We ran GW (G₀W₀@PBE) on sphalerite zinc selenide (under biaxial strain of +3% in the (111) plane) and found that its calculated band gap is 1.72 eV. Experimentally, unstrained ZnSe (zincblende, F-43m) has a band gap of 2.82 eV (direct).
When SnZnSeTe (P3m1) is calculated with r²SCAN, the calculated band gap is 0.57 eV.
We ran HSE on ferroelectric orthorhombic zirconium dioxide and found that its calculated band gap is 5.47 eV. In the lab, ZrO2 (phase not stated) shows a band gap of 5.8 eV.
We ran r²SCAN on HfOs (Pm-3m) (+1% biaxial strain in the (111) plane) and found that its calculated band gap is 0.00 eV.